First-principles data

Compound	Space group	System	Method	Remark	Result
vacuum-separated ZrO2 (101) slab containing 4 cation planes and constructed from the non-centrosymmetric orthorhombic structure (space group Pca2_1)	-	polar axis: c, adsorbates: none	r²SCAN+rVV10	not checked against measurements	cation layer 1 effective coordination number (layers numbered from the +P face) 5.2; cation layer 2 effective coordination number (layers numbered from the +P face) 6.6; cation layer 3 effective coordination number (layers numbered from the +P face) 6.3; cation layer 4 effective coordination number (layers numbered from the +P face) 4.9
In-Zn-O in the amorphous phase (In:Zn at. ratio 1:1)	-	Zn atom (bonded to 4 O at 1.92 to 2.04 Å), defect-free, melt-quenched sample 2	r²SCAN	such values missed their lab check; a learned potential made the glass	⁶⁷Zn quadrupole coupling constant (C_Q) 21.3 MHz; ηQ 0.31
unfunctionalized a-InGaZnO4	-	reaction H2O → OH* + H* (dissociative adsorption), 1.16 nm² surface cell	r²SCAN+rVV10	one patch of a glass that a learned potential made	slab HOMO energy vs. vacuum before reaction -7.25 eV; energy of the slab's lowest unoccupied state relative to the vacuum level before reaction -5.33 eV; change in outward dipole moment per cell from the initial surface to the transition state 0.33 e Å
alpha-Al2O3	R-3c, #167	O vacancy defect paired with N replacing O, most stable configuration of each charge state	HSE	not checked against measurements	Ω_rel for q = +1 with EF at the valence-band maximum 4.8 Å^3; relaxation volume in charge state +1 with the Fermi level at the conduction band minimum 13.0 Å^3; change in formation energy per unit tensile biaxial strain in the (001) plane for charge state +1 with the Fermi level at the valence band maximum -25 meV/%; rate of change of the formation energy with uniaxial-stress tensile strain along [100], q = +1, Fermi energy at the valence band edge, lowest value over orientations -47 meV/%; max. dE_f/dε over orientations (uniaxial stress ∥ [100], tensile ε > 0, q = +1, EF = E_VBM) 16 meV/%
regular Si atom (as a self-trapping site) near the interface of monoclinic HfO2(001) on amorphous SiO2	-	0.6 Å deep in the a-SiO2 layer measured from interface 1, bonded to 4 O	HSE	one site in one model; the carrier is trapped on other atoms nearby	net spin moment, q = +2 0.00 μB
gaseous Mg(tBu)Cl	-	-	PBE0-D3(BJ)	-	μ 2.24 D; energy of the highest occupied molecular orbital -6.44 eV; theoretical HOMO/LUMO gap, ΔEH-L 5.22 eV; ZPE 317.6 kJ/mol; standard absolute molar entropy, 298 K 374 J/(mol K); strongest IR band position (harmonic) 2965 cm⁻¹
one Bi atom on a free-standing 1H-WSe2 sheet with an isolated W vacancy	-	-	rev-vdW-DF2 on r²SCAN+rVV10 geometries	not checked against measurements; a trap on the path costs more to leave; from below, a trap on the path costs more to leave; assumes that the spin changes freely; leaving the opening costs more	Ea for penetration of the sheet from above, from the landing site 1.24 eV; through-sheet diffusion barrier from below, starting at the landing site 1.24 eV
(411) twin boundary in WSi2 with the C11b structure	-	-	r²SCAN	not checked against measurements; the cut leaves faces that lie above the crystal's plain ones	work of separation 3.73 J m⁻²